Calculated properties

Q: What does DFT (PBEsol) give for Ga₂InO₆Sc (space group #146) (R3 order with 75% unlike pairs)?
A: The energy relative to the R3 order with 25% unlike pairs is 15.37 meV/atom.

Q: What does MS2 give for Al₂GaInO₆ (space group #146) (R3 order with 62% unlike pairs) (remark: doubtful: it includes the strain energy of another functional's geometry)?
A: The energy relative to the R3 order with 25% unlike pairs is 8.284 meV/atom.